Calculations on cubic Ca₂Rh (Fm3̄m) with r²SCAN yield a Ca-3d N(E_F) per eV per Ca atom of 0.56 and a Rh-4d N(E_F) per eV per Rh atom of 0.34.

With r²SCAN, we obtain for BaY2Ga6 (P6/mmm) a Ba-5d N(E_F) per eV per Ba atom of 0.66, an Y-4d N(E_F) per eV per Y atom of 0.89, a Ga-4s N(E_F) per eV per Ga atom of 0.015 and a Ga-4p N(E_F) per eV per Ga atom of 0.26.

Calculations on Zr6PdTe2 (P-62m) with r²SCAN yield a Zr-4d N(E_F) per eV per Zr atom of 0.64, a Pd-4d N(E_F) per eV per Pd atom of 0.17, a Te-5s N(E_F) per eV per Te atom of 0.007 and a Te-5p N(E_F) per eV per Te atom of 0.044.

With r2SCAN+rVV10, we obtain for monoclinic CsNiScS₃ (P2₁/m) a Ni-3d N(E_F) per eV per Ni atom of 0.70, a Sc-3d N(E_F) per eV per Sc atom of 0.049 and a S-3p N(E_F) per eV per S atom of 0.23.